First-principles data

amorphous Al2O3 surface with an OH density of 7.2 nm⁻², inhibitor layer of benzotriazole (bound by benzotriazole + OH* → C6H4N3* + H2O), simulation cell cross-section 1.11 nm² by r2SCAN+rVV10 (remark: this method missed its lab check on layers' densities and losses; one patch of a glass that a learned potential made; the slab has a lower form) => maximum coverage before sites run out or added molecules gain over 0.8 eV less than the first 3.6 molecules per nm²
amorphous HfO2 surface with an OH density of 6.7 nm⁻², inhibitor layer of acetylacetone (enol) (bound by Hacac + OH* → C5H7O2* + H2O), simulation cell cross-section 1.19 nm² by optB88-vdW//r2SCAN+rVV10 (remark: r2SCAN+rVV10 missed its lab check on layers' densities and losses; one patch of a glass that a learned potential made) => maximum coverage before sites run out or added molecules gain over 1.1 eV less than the first 3.3 molecules per nm²
clean copper (111) surface, inhibitor layer of 1,3-diisopropylimidazol-2-ylidene (bound by IiPr → IiPr*), simulation cell cross-section 1.48 nm² by optB88-vdW//r2SCAN+rVV10 (remark: r2SCAN+rVV10 missed its lab check on layers' densities and losses) => maximum coverage before sites run out or added molecules gain over 0.5 eV less than the first 1.3 molecules per nm²
clean tungsten (110) surface, inhibitor layer of CF3C2H4SH (bound by CF3C2H4SH → C3H4SF3* + ½ H2), simulation cell cross-section 1.48 nm² by r2SCAN+rVV10 (remark: this method missed its lab check on layers' densities and losses; its electronic state is in doubt) => maximum coverage before sites run out or added molecules gain over 2.0 eV less than the first 6.1 molecules per nm²
bare TiN(100) surface, inhibitor layer of 1-hexyne (bound by BuCCH → C6H9* + ½ H2), simulation cell cross-section 1.78 nm² by optB88-vdW//r2SCAN+rVV10 (remark: r2SCAN+rVV10 missed its lab check on layers' densities and losses; its electronic state is in doubt; the full layer is unfavourable at 200 °C and 100 Pa) => maximum coverage before sites run out or added molecules gain over 0.5 eV less than the first 5.6 molecules per nm²
bare Mo(110), inhibitor layer of benzotriazole (bound by benzotriazole → C6H5N3*), 1.54 nm² cell by RPBE//r2SCAN+rVV10 (remark: r2SCAN+rVV10 missed its lab check on layers' densities and losses; sensitive to the site) => maximum coverage before sites run out or added molecules gain over 2.2 eV less than the first 2.0 molecules per nm²
amorphous Si3N4 with 4.3 NH2 and 4.3 NH per 100 Å² of surface, inhibitor layer of ethanethiol (bound by EtSH + NH2* → C2H5S* + NH3), simulation cell cross-section 1.16 nm² by rev-vdW-DF2//r2SCAN+rVV10 (remark: r2SCAN+rVV10 missed its lab check on layers' densities and losses; one patch of a glass that a learned potential made; the slab has a lower form; this layer may not form) => maximum coverage before sites run out or added molecules gain over 0.6 eV less than the first 3.4 molecules per nm²
clean ruthenium (0001) surface, inhibitor layer of methanethiol (bound by MeSH → CH3S* + ½ H2), simulation cell cross-section 1.57 nm² by RPBE//r2SCAN+rVV10 (remark: r2SCAN+rVV10 missed its lab check on layers' densities and losses) => maximum coverage before sites run out or added molecules gain over 1.8 eV less than the first 6.3 molecules per nm²
amorphous SiO2 with 4.1 OH per nm², inhibitor layer of hexafluoroacetylacetone (enol) (bound by Hhfac + OH* → C5HO2F6* + H2O), 1.45 nm² cell by r2SCAN+rVV10 (remark: this method missed its lab check on layers' densities and losses; one patch of a glass that a learned potential made; the full layer is unfavourable at 200 °C and 100 Pa; the slab has a lower form; this layer may not form) => maximum coverage before sites run out or added molecules gain over 0.5 eV less than the first 2.8 molecules per nm²
amorphous MoO3 with an OH density of 4.1 nm⁻², as a model of native Mo oxide, inhibitor layer of butanal (bound by butanal → C4H8O*), simulation cell cross-section 1.46 nm² by HSE06-D3(BJ)//r2SCAN+rVV10 (remark: r2SCAN+rVV10 missed its lab check on layers' densities and losses; one patch of a glass that a learned potential made; some protons have moved; this layer may not form) => maximum coverage before sites run out or added molecules gain over 0.5 eV less than the first 4.8 molecules per nm²
Si(100)-(2×1) with one Si–NH2 and one Si–H per dimer and all Si–NH2 sites along the same edge of the row, inhibitor layer of butanethiol (bound by BuSH + NH2* → C4H9S* + NH3), simulation cell cross-section 1.18 nm² by rev-vdW-DF2//r2SCAN+rVV10 (remark: r2SCAN+rVV10 missed its lab check on layers' densities and losses; this layer may not form) => maximum coverage before sites run out or added molecules gain over 0.5 eV less than the first 3.4 molecules per nm²
wurtzite CoO(0001) with 5.7 bridging OH per nm² (a model of cobalt's native oxide), inhibitor layer of acetylacetone (enol) (bound by Hacac + OH* → C5H7O2* + H2O), 1.40 nm² cell by optB88-vdW//r2SCAN+rVV10 (remark: r2SCAN+rVV10 missed its lab check on layers' densities and losses; this method nearly closes the oxide's gap) => maximum coverage before sites run out or added molecules gain over 0.9 eV less than the first 2.8 molecules per nm²